## As$_{3}$B$_{4}$In$_{3}$P$_{4}$ (R3m, no. 160)
r²SCAN+SOC results
remark: doubtful: it includes the strain energy of another functional's geometry
formation energy: 0.07 eV per atom

## AgGa$_{2}$Hf$_{3}$ (P4/mmm, no. 123)
r2SCAN results
formation energy: -0.28 eV per atom

## B$_{2}$F$_{8}$Ta (C2/m, no. 12)
r²SCAN+rVV10 results
formation energy: -2.52 eV per atom

## AuCuK$_{2}$O$_{4}$ (Amm2, no. 38)
HSE06 results
formation energy: -0.84 eV per atom

## ClOP (P4/nmm, no. 129)
SCAN+rVV10 results
formation energy: -0.67 eV per atom

## AlGaSe2 (Cm)
HSE06+D3(BJ) results
formation energy: -0.72 eV per atom

## CMoNZr (P31m, no. 157)
AM05 results
remark: doubtful: it includes the strain energy of another functional's geometry
formation energy: -0.55 eV per atom

## Al$_{6}$Fe$_{2}$Mn$_{3}$Ni (Cmmm, no. 65)
r2SCAN results
remark: doubtful
formation energy: -0.33 eV per atom